Calculations on an In atom (bonded to 6 O; to 5 O without the defect; 3.51 Å from the defect) at interstitial H (charge -1; as a hydroxyl; nearest metals Zn at 2.2 Å, Zn at 2.3 Å, In at 2.5 Å, In at 2.6 Å and In at 2.7 Å) in InGaZnO₄ (amorphous, quench rate = 270 K/ps) with LAK on r2SCAN geometries (remark: such values missed their lab check, which had only other elements; a learned potential made the glass; metals trap two of the electrons, and in HSE06 such forms are almost never as stable as charge +1; includes a lasting rearrangement of the glass) yield a C_Q (e²qQ/h) of ¹¹⁵In of 159 MHz.